- monoclinic ordered Sr₀.₇₅Ca₀.₂₅ZrN₂ [C2/m]: r²SCAN average nearest-neighbor distance around Ca (CN = 6) 2.569 angstrom, average nearest-neighbor distance around Sr (CN = 6) 2.489 angstrom
- orthorhombic SrCa₅HfO₈ [Immm]: r²SCAN average nearest-neighbor distance around Ca (CN = 6) 2.417 angstrom